Calculated properties

Sc3BiSb2 [Immm]; r²SCAN+rVV10; mean Bader basin volume (Sc) 12.4 Å³; mean Bader basin volume (Bi) 39.5 Å³; mean Bader basin volume (Sb) 38.8 Å³
Rb$_2$Na$_4$P$_6$O$_{18}$·6H$_2$O [P$\bar{1}$]; r2SCAN; hole mass (at 4° from a) 17 m_e; hole mass (at 5° from the normal to the ac plane) 44 m_e
Cm$_4$Po$_3$S$_4$ [C2/m]; HSE06; calculated least direct gap 1.70 eV
Hf$_3$PtC [Cmcm]; r2SCAN; colour CIELAB (L*) 77; colour CIELAB (a*) 1; colour CIELAB (b*) 6; colour CIELAB (C*) 6
Rb$_2$AsF$_5$ [Cmcm]; r2SCAN; electron mass (along a) 1.0 m_e; electron mass (along b) 1.8 m_e; electron mass (along c) 2.5 m_e
Ti$_2$Nb$_2$C$_3$ [C2/m]; r2SCAN; resistivity times mean free path along worst axis 29.9 ×10⁻¹⁶ Ω m²
CsRbSiTeSeS [C2/m]; HSE06; calculated band gap 2.93 eV
Ba4CaInAl5 [P-6m2]; r2SCAN; reflectance (450 nm) 45 %; reflectance (550 nm) 50 %; reflectance (633 nm) 51 %; reflectance (650 nm) 52 %